First-principles data

Compound; Symmetry; Functional; Mean atoms-in-molecules (AIM) basin volume for V [Å^3]; Mean atoms-in-molecules (AIM) basin volume for P [Å^3]
V12P7; P-6; DFT-r2SCAN; 10.1; 16.9